DFT results

crystal & symmetry & case & functional & result \\
\hline
tetragonal Sr$_{2}$CoO$_{2}$Cl$_{2}$ & #139 & bands: r2scan & constrained RPA (on r²SCAN's bands without spin) & on-site Coulomb repulsion U in the frontier d bands from constrained RPA 4.9 eV; cRPA Hund's coupling J for the frontier d bands 0.51 eV; U/W for the frontier d manifold in the constrained random-phase approximation 0.99; interionic electron-transfer cost normalised to the hopping-induced spread of the orbitals 2.21 \\
tetragonal niobium(IV) fluoride (NbF$_{4}$) & #139 & bands: r2scan & constrained RPA (on r²SCAN's bands without spin) & on-site Coulomb repulsion U in the frontier d bands from constrained RPA 5.4 eV; U/W for the frontier d manifold in the constrained random-phase approximation 2.57; interionic electron-transfer cost normalised to the hopping-induced spread of the orbitals 2.63 \\
orthorhombic rubidium tetrachlorocuprate(II) (Rb$_{2}$CuCl$_{4}$) & #64 & - & constrained RPA (on PBEsol's bands without spin) & on-site Coulomb repulsion U in the frontier d bands from constrained RPA 2.0 eV; U/W for the frontier d manifold in the constrained random-phase approximation 3.39; interionic electron-transfer cost normalised to the hopping-induced spread of the orbitals 4.01 \\
monoclinic Dy$_{2}$CoTiO$_{6}$ & #14 & bands: r2scan & constrained RPA (on r²SCAN's bands without spin) & on-site Coulomb repulsion U in the frontier d bands from constrained RPA 3.6 eV; cRPA Hund's coupling J for the frontier d bands 0.49 eV; U/W for the frontier d manifold in the constrained random-phase approximation 1.45; interionic electron-transfer cost normalised to the hopping-induced spread of the orbitals 2.49 \\
orthorhombic CaV$_{2}$O$_{5}$ & #63 & bands: r2scan & constrained RPA (on r²SCAN's bands without spin) & on-site Coulomb repulsion U in the frontier d bands from constrained RPA 3.3 eV; U/W for the frontier d manifold in the constrained random-phase approximation 3.23; interionic electron-transfer cost normalised to the hopping-induced spread of the orbitals 3.39 \\
monoclinic NaMn(SO$_{4}$)F & #15 & - & constrained RPA (on PBEsol's bands without spin) & on-site Coulomb repulsion U in the frontier d bands from constrained RPA 6.2 eV; cRPA Hund's coupling J for the frontier d bands 0.55 eV; U/W for the frontier d manifold in the constrained random-phase approximation 3.27; interionic electron-transfer cost normalised to the hopping-induced spread of the orbitals 10.02 \\
monoclinic chromium diiodide (CrI$_{2}$) & #12 & - & constrained RPA (on PBEsol's bands without spin) & on-site Coulomb repulsion U in the frontier d bands from constrained RPA 3.1 eV; cRPA Hund's coupling J for the frontier d bands 0.41 eV; U/W for the frontier d manifold in the constrained random-phase approximation 2.01; interionic electron-transfer cost normalised to the hopping-induced spread of the orbitals 4.31 \\
orthorhombic AgHCl$_{3}$ & #62 & bands: r2scan & constrained RPA (on r²SCAN's bands without spin) & on-site Coulomb repulsion U in the frontier d bands from constrained RPA 2.1 eV; U/W for the frontier d manifold in the constrained random-phase approximation 1.19; interionic electron-transfer cost normalised to the hopping-induced spread of the orbitals 1.30 \\
orthorhombic BaTiF$_{5}$ & #74 & - & constrained RPA (on PBEsol's bands without spin) & on-site Coulomb repulsion U in the frontier d bands from constrained RPA 6.1 eV; cRPA Hund's coupling J for the frontier d bands 0.47 eV; U/W for the frontier d manifold in the constrained random-phase approximation 7.96; interionic electron-transfer cost normalised to the hopping-induced spread of the orbitals 7.13 \\
orthorhombic CrCl$_{2}$F & #71 & - & constrained RPA (on PBEsol's bands without spin) & on-site Coulomb repulsion U in the frontier d bands from constrained RPA 3.6 eV; cRPA Hund's coupling J for the frontier d bands 0.46 eV; U/W for the frontier d manifold in the constrained random-phase approximation 2.83; interionic electron-transfer cost normalised to the hopping-induced spread of the orbitals 4.10 \\
Cu(OH)F & P21 & - & constrained RPA (on PBEsol's bands without spin) & on-site Coulomb repulsion U in the frontier d bands from constrained RPA 3.7 eV; cRPA Hund's coupling J for the frontier d bands 0.41 eV; U/W for the frontier d manifold in the constrained random-phase approximation 1.74; interionic electron-transfer cost normalised to the hopping-induced spread of the orbitals 2.31 \\
perovskite NaVF$_{3}$ & - & bands: r2scan & constrained RPA (on r²SCAN's bands without spin) & on-site Coulomb repulsion U in the frontier d bands from constrained RPA 6.3 eV; cRPA Hund's coupling J for the frontier d bands 0.50 eV; U/W for the frontier d manifold in the constrained random-phase approximation 7.58; interionic electron-transfer cost normalised to the hopping-induced spread of the orbitals 10.72 \\
trigonal VBrCl & #156 & - & constrained RPA (on PBEsol's bands without spin) & on-site Coulomb repulsion U in the frontier d bands from constrained RPA 3.2 eV; cRPA Hund's coupling J for the frontier d bands 0.40 eV; U/W for the frontier d manifold in the constrained random-phase approximation 2.54; interionic electron-transfer cost normalised to the hopping-induced spread of the orbitals 2.74 \\
Cs2CrI4 & Cmce & - & constrained RPA (on PBEsol's bands without spin) & on-site Coulomb repulsion U in the frontier d bands from constrained RPA 3.3 eV; cRPA Hund's coupling J for the frontier d bands 0.39 eV; U/W for the frontier d manifold in the constrained random-phase approximation 1.47; interionic electron-transfer cost normalised to the hopping-induced spread of the orbitals 1.28 \\
β-potassium tetrafluoroargentate(II) & - & - & constrained RPA (on PBEsol's bands without spin) & on-site Coulomb repulsion U in the frontier d bands from constrained RPA 2.6 eV; U/W for the frontier d manifold in the constrained random-phase approximation 4.77; interionic electron-transfer cost normalised to the hopping-induced spread of the orbitals 4.91 \\